DFT results

formula, symmetry, functional, result
Al₁₉CrO₃₀, #1, r2SCAN+U, hole effective mass at 2° from the normal to the bc plane 8.7 m₀; b-axis hole effective mass 19 m₀
K₂NaIrBr₆, #148, r2SCAN+rVV10, mean atomic volume 28.9 Å³ per atom
BaPt2, Fd-3m, DFT (r2SCAN), mean atomic volume 21.2 Å³ per atom
ZrCoRhZn, F-43m, DFT (r2SCAN), magnetization M 0.00 μB per atom
NaLa6OsI12, R-3, r2SCAN+rVV10, average atomic basin volume of sodium from Bader analysis 10.0 Å3; average atomic basin volume of lanthanum from Bader analysis 23.9 Å3; average atomic basin volume of osmium from Bader analysis 38.0 Å3; average atomic basin volume of iodine from Bader analysis 52.1 Å3
SrAgZn, #187, DFT (r2SCAN), wavelength at the reflectance minimum 690 nm; reflectance at the dip 61 %
CaAl₃Ge, #107, DFT (r2SCAN), imaginary dielectric function ε2 (interband only) at 3 eV 21; imaginary dielectric function ε2 (interband only) at 5 eV 5.4
Ca₂AsH, #129, DFT (r2SCAN), mean atomic volume 19.9 Å³ per atom